## TiOCl (titanium(III) oxychloride) [Pmmn, no. 59]
r2SCAN+D3(BJ) results
density of electronic states g(E) within roughly 0.2 eV on either side of the Fermi level: 0.518 states/eV per atom

## (110) B2 HfRu surface [Pm-3m, no. 221], film thickness 6.8 Å
r²SCAN results
density of electronic states g(E) within roughly 0.2 eV on either side of the Fermi level: 0.578 states/eV per atom

## ScP (scandium phosphide), (001) film, approximately 11 Å thick, with Y on the outermost Sc sites
GGA-PBE results
density of electronic states g(E) within roughly 0.2 eV on either side of the Fermi level: 0.128 states/eV per atom

## Cr2CO [P-6m2], (11-20) surface, 8.2 Å film
GGA-PBE results
remark: doubtful
density of electronic states g(E) within roughly 0.2 eV on either side of the Fermi level: 0.826 states/eV per atom

## VN, (11-20) film, about 8 Å thick, with W for the outermost V
RPBE results
remark: doubtful
density of electronic states g(E) within roughly 0.2 eV on either side of the Fermi level: 0.449 states/eV per atom

## (010) Zr2PtNi surface [Amm2, no. 38], film thickness 5.1 Å
GGA-PBEsol results
density of electronic states g(E) within roughly 0.2 eV on either side of the Fermi level: 0.767 states/eV per atom

## (101) theta-Al2Cu surface [I4/mcm, no. 140], film thickness 11.3 Å
GGA-PBEsol results
density of electronic states g(E) within roughly 0.2 eV on either side of the Fermi level: 0.378 states/eV per atom

## ordered Zr0.5Ti0.5Si [Pmc2_1, no. 26]
LDA results
density of electronic states g(E) within roughly 0.2 eV on either side of the Fermi level: 0.289 states/eV per atom

## RhCo2 [P-3m1, no. 164]
LDA results
density of electronic states g(E) within roughly 0.2 eV on either side of the Fermi level: 1.450 states/eV per atom
mean carrier speed at the Fermi energy: 2.873 10⁵ m/s
spin polarization near E_F: -23.69 %
largest on-site spin moment: 1.745 Bohr magnetons

## (001) Ta2VC3 surface [Immm, no. 71], film thickness 13.8 Å
GGA-PBE results
density of electronic states g(E) within roughly 0.2 eV on either side of the Fermi level: 0.586 states/eV per atom

## 3R-niobium disulfide [R3m, no. 160]
optB88-vdW results
density of electronic states g(E) within roughly 0.2 eV on either side of the Fermi level: 0.981 states/eV per atom
mean carrier speed at the Fermi energy: 2.102 10⁵ m/s

## BiInSb2Te6 [Cm]
PBE+D3(BJ) results
remark: doubtful
density of electronic states g(E) within roughly 0.2 eV on either side of the Fermi level: 0.077 states/eV per atom

## HfPtSi2 [Pmc21], (010) surface, 20.4 Å film
r²SCAN results
density of electronic states g(E) within roughly 0.2 eV on either side of the Fermi level: 0.490 states/eV per atom

## WTiO4 [I-4m2, no. 119]
LDA results
density of electronic states g(E) within roughly 0.2 eV on either side of the Fermi level: 0.304 states/eV per atom

## (110) Co2PtAl surface [Pmmm, no. 47], film thickness 4.3 Å
GGA-PBEsol results
density of electronic states g(E) within roughly 0.2 eV on either side of the Fermi level: 1.361 states/eV per atom
spin polarization near E_F: -73.87 %
largest on-site spin moment: 1.579 Bohr magnetons

## (110) NiAgCu2 surface [P4mm, no. 99], film thickness 3.8 Å
r²SCAN results
density of electronic states g(E) within roughly 0.2 eV on either side of the Fermi level: 0.867 states/eV per atom